Relaxed structures from a DFT study of gaseous Fe(CO)4(NCMe); name: (acetonitrile)tetracarbonyliron

They can include metastable forms and fragments. An ion may have rearranged or come apart. Learned potentials proposed many of the starting structures.

The anion of Fe(CO)4(NCMe) (6 C, 1 Fe, 3 H, 1 N and 4 O atoms, charge -1, doublet), relaxed in ωB97X-D3(BJ):
15
pbc="F F F"
Fe 0.377 1.727 -0.551
C 0.126 3.398 -1.145
O -0.091 4.47 -1.533
C 1.034 0.518 -1.679
O 1.407 -0.324 -2.391
C 0.744 1.485 1.173
O 0.929 1.265 2.301
C -1.304 1.17 -0.532
O -2.397 0.778 -0.509
C -0.095 -1.953 0.656
C -0.222 -3.337 1.121
N -0.321 -4.425 1.487
H 0.362 -1.327 1.434
H -1.083 -1.539 0.412
H 0.533 -1.905 -0.243
